{"compound": "ZrO2 on Al2O3 (both amorphous)", "system": "Zr atom (bonded to 5 O at 1.97 to 2.26 Å and 1 H at 1.97 Å; bonded to the added H; 0.9 Å into the amorphous ZrO2 from the interface) at interstitial H (charge -1; 0.1 Å into the amorphous Al2O3 from the interface) in a stack", "method": "HSE06 ΔSCF", "remark": "atoms' shifts narrowly missed their lab check; one small model of the interface", "XPS binding-energy shift of Zr 3d from the same atom's defect-free value [eV]": -0.47}
{"compound": "baddeleyite (zirconium oxide)", "system": "N interstitial defect (N_{i}), charge +3, atom: Zr with 7 O at 2.00 to 2.34 Å and 1 N at 2.70 Å, 2.7 Å from the defect", "method": "r2SCAN ΔSCF", "remark": "such values missed their lab check, which had only other elements", "Zr 3d core-level shift relative to the perfect crystal [eV]": 0.84, "initial-state Zr 3d binding-energy shift with respect to the pristine crystal [eV]": 0.84, "core-hole screening component of the zirconium 3d XPS chemical shift vs. the defect-free crystal [eV]": 0.00}
{"compound": "Hf0.5Zr0.5O2 on SiO2 (both amorphous)", "system": "Zr atom (bonded to 7 O at 2.04 to 2.36 Å; 0.3 Å into the amorphous Hf0.5Zr0.5O2 from the interface) in a stack", "method": "PBEsol ΔSCF on HSE06 geometries", "remark": "atoms' shifts narrowly missed their lab check; one small model of the interface", "zirconium 3d binding energy minus its average over the interior of the amorphous Hf0.5Zr0.5O2 layer [eV]": 0.77, "initial-state (IS) term of the Zr 3d core-level shift (CLS) with the mean line inside the amorphous Hf0.5Zr0.5O2 taken as zero [eV]": 0.63, "final-state contribution to the Zr 3d core-level shift relative to the mean line inside the amorphous Hf0.5Zr0.5O2 [eV]": 0.14}
{"compound": "ordered Hf0.5Zr0.5O2", "space_group": "Pc", "system": "H–H defect pair (H_{i}–H_{i}), polar orthorhombic phase, Hf and Zr in alternate (001) planes, charge -2, atom: Zr with 2 H at 1.91 to 1.96 Å and 7 O at 2.09 to 2.75 Å, 1.9 Å from the defect", "method": "HSE06 ΔSCF on r2SCAN geometries", "remark": "such values missed their lab check, which had only other elements", "Zr 3d core-level shift relative to the perfect crystal [eV]": -0.79}
{"compound": "amorphous ZrO2 on amorphous SiO2", "system": "Zr atom (bonded to 5 O at 1.98 to 2.16 Å; 0.9 Å into the amorphous ZrO2 from the interface) in a stack", "method": "HSE06 ΔSCF", "remark": "atoms' shifts narrowly missed their lab check; one small model of the interface", "zirconium 3d binding energy minus its average over the interior of the amorphous ZrO2 layer [eV]": 0.25}
{"compound": "ZrO2/SiO2 on Si(001)", "system": "Zr atom (bonded to 6 O at 2.02 to 2.45 Å; 4.8 Å into the amorphous ZrO2 from the SiO2/ZrO2 interface nearest the channel's upper face) in a stack", "method": "HSE06 ΔSCF", "remark": "atoms' shifts narrowly missed their lab check; one small model of the interface; a final state kept from drawing electrons into an empty level", "zirconium 3d binding energy minus its average over the interior of the amorphous ZrO2 layer [eV]": 0.21}
{"compound": "amorphous ZrO2 sandwiched between TiN(001) electrodes with 5.2 additional O atoms/nm²", "system": "Zr atom (bonded to 7 O at 1.99 to 2.79 Å; bonded to the added O; 3.6 Å into the amorphous ZrO2 from the electrode's outer plane) at interstitial O (1.7 Å into the amorphous ZrO2 from the electrode's outer plane) in a stack", "method": "LAK ΔSCF on r2SCAN geometries", "remark": "atoms' shifts narrowly missed their lab check; one small model of the interface; includes a wider rearrangement of the stack; atoms move off their sites; without the defect, a final state screened by an electron from the metal, up to 1 eV under the poorly screened one", "XPS binding-energy shift of Zr 3d from the same atom's defect-free value [eV]": -0.25}
{"compound": "monoclinic HfO2", "space_group": "P21/c", "system": "Zr on Hf's site next to interstitial O, charge +2, atom: Zr with 7 O at 2.05 to 2.41 Å, part of the defect", "method": "HSE06 ΔSCF on r2SCAN geometries", "remark": "such values missed their lab check, which had only other elements", "Zr 3d XPS chemical shift vs. Zr on the Hf site (q = 0) [eV]": 0.63}